DFT results

Task: estimate the mBEEF result for a TaCo₂In(110) slab (No. 225) (8.6 Å thick layer) (remark: doubtful).
Answer: E_vac − E_F 4.69 eV

Q: What does hybrid DFT (HSE06) give for the (11-20) surface of VZrCN (R-3m) (4.6 Å film)?
A: The electronic density of states near the Fermi level (within about 0.2 eV) is 0.271 states/eV per atom.

Task: estimate the SOGGA result for a neutral vacant Ca site (VCa) in CaFe₂Al₃ (No. 63) (relative to the pure elements, supercell of 24 atoms) (remark: doubtful: it includes the strain energy of another functional's geometry).
Answer: ΔE_f 2.63 eV

Task: estimate the DFT (r2SCAN) result for a neutral vacant Fe site (VFe) (next to 2 Co and 6 Fe) in Fe₈Co (No. 139) (27-atom cell, Fe-rich growth conditions).
Answer: ΔE_f 2.46 eV

Task: estimate the hybrid DFT (HSE06) result for a neutral O vacancy (6-fold site) in BaTa2O6 (P4/mmm) (36-atom cell, from the pure elements) (remark: doubtful: it includes the strain energy of another functional's geometry).
Answer: ΔE_f 6.09 eV

Q: What does PET-OMat-S (machine-learned potential) give for the (110) surface of Co5Si (P4/mmm) (5.4 Å film)?
A: The E_surf is 2.16 J m-2.

Task: estimate the DFT (r2SCAN) result for ordered Sr₀.₂₅Ca₁.₇₅Ni (No. 1).
Answer: crystal density 2.791 g/cm³, average distance from each atom to its closest neighbor 2.719 Å, cell length a 7.255 Å, cell parameter along the b axis 7.257 Å, unit-cell parameter c 7.816 Å and average nearest-neighbor distance around Ca (CN = 3) 2.932 Å

Q: What does PBEsol+DMFT give for cubic perovskite BaNbO₃?
A: The largest local d moment surviving at long times in the paramagnet is 0.208 Bohr magnetons and the instantaneous d-shell moment (maximum over sites) is 1.489 Bohr magnetons.

Task: estimate the hybrid DFT (HSE06) result for Co substituting for Ni (5-fold site) in La2PtNi3As4 (C222) (1 in 9).
Answer: electronic density of states near the Fermi level (within about 0.4 eV) 0.337 states/eV per atom

Q: What does r2SCAN+rVV10 give for Zr substituting for V in CV2 (P-3m1) (1 in 18)?
A: The substitution energy E_sub is 1.01 eV.

Task: estimate the DFT (PBEsol) result for a film with its surfaces parallel to the (101̄0) planes of LaRhGa (approximately 12 Å thick, indexed in the ordered unit cell, with Nd on the outermost La sites).
Answer: average distance from each atom to its closest neighbor 2.698 Å, thickness t measured between outermost atomic centres 10.91 Å and distance from a substituent to the closest unsubstituted atom of the slab 2.828 Å

Q: What does PBEsol+DMFT give for MgPdCuO₄ (No. 74)?
A: The largest local d moment surviving at long times in the paramagnet is 0.905 Bohr magnetons and the instantaneous d-shell moment (maximum over sites) is 0.964 Bohr magnetons.

Q: What does hybrid DFT (HSE06) give for Cr substituting for Ti in tetragonal PbTiO3 (P4mm) (1 in 8) (remark: doubtful)?
A: The calculated widest DOS gap near the Fermi level E_F is 1.497 eV.

Q: What does SevenNet-0+D3(BJ) (machine-learned potential) give for a Cl-for-S substitution (ClS) in KNa₂PO₃S (No. 8) (substituted fraction x = 1/4)?
A: The substitution energy E_sub is -0.47 eV.

Q: What does DFT (r2SCAN) give for ordered Hf₁.₅Ti₀.₅NiSi₂ (No. 38)?
A: The cell volume per atom is 15.1 Å3/atom.

Q: What does DFT (PBEsol) give for a (110) film of Ba2AuSb (about 12 Å thick (on the ordered crystal's own axes), with As for the outermost Sb)?
A: The CBM depth below vacuum is 2.48 eV.

Q: What does hybrid DFT (HSE06) give for V₂TiMoO₈ (No. 71)?
A: The electronic density of states near the Fermi level (within about 0.4 eV) is 0.044 states/eV per atom, the spin polarisation of the electronic states near the Fermi level is 99.93 % and the largest local magnetic moment (spin contribution) is 1.248 Bohr magnetons.

Task: estimate the DFT (r2SCAN) result for a CoPt₅(101̄0) slab (No. 189) (12.3 Å thick layer).
Answer: E_surf 2.00 J m-2

Task: estimate the BLYP result for BaSrSi (No. 62).
Answer: softest optical mode frequency at q = 0 (negative if unstable) 38.75 1/cm

Q: What does hybrid DFT (HSE06) give for a Ge-for-P substitution (GeP) (site 2 of 4) in a sheet of silicon diphosphide (substituted fraction x = 1/32)?
A: The CBM depth below vacuum is 5.07 eV.

Q: What does HSE06+D3(BJ) give for a neutral vacant S site (VS) (next to 3 Hf) in HfPt₂S₂Se₄ (No. 156) (cell size N_atoms = 36)?
A: The calculated widest DOS gap near the Fermi level E_F is 0.309 eV and the calculated electronic gap between occupied and empty levels is 0.251 eV.

Q: What does HISS give for H substituting for O (site 1 of 2) in CdBi2PbO6 (R3) (1 in 24) (remark: doubtful: the cells may differ in a second way, such as a distortion that only some of them made, so their differences needn't come from the stated change)?
A: The calculated widest DOS gap near the Fermi level E_F is 1.319 eV and the calculated electronic gap between occupied and empty levels is 1.319 eV.

Task: estimate the PET-MAD-S 1.6 (machine-learned potential) result for TiV₃C₂P₂ (No. 156) (remark: without LO-TO splitting).
Answer: ω_max(Γ) 620 1/cm

Q: What does DFT (r2SCAN) give for a Se-for-I substitution (SeI) (5-fold site) in Li₂MgI₄ (No. 65) (substituted fraction x = 1/16) (remark: doubtful: differences from other cells or methods may come from unequal k-meshes, smearings or other settings)?
A: The largest local magnetic moment (spin contribution) is 0.567 Bohr magnetons.